rev-vdW-DF2 gives a two-dimensional (2D) nanosheet of ordered W0.5Mo0.5STe in Cm (1L nanosheet) a directionally averaged hole effective mass (harmonic mean) of 0.579 m₀. r2SCAN meta-GGA predicts that Cd8Zn4SeS7Te4 in P1 (remark: doubtful) has a directionally averaged hole effective mass (harmonic mean) of 0.365 m₀.